{"compound": "neutral Ga atom interacting with a neutral Re atom in vacuum", "system": "lowest electronic state found, the interaction energy over the bare nuclei's repulsion", "method": "scalar-relativistic r2SCAN", "remark": "not checked against measurements", "screening function at an interatomic distance of 0.8 Å": 0.0109, "screening function at an interatomic distance of 0.9 Å": 0.00742}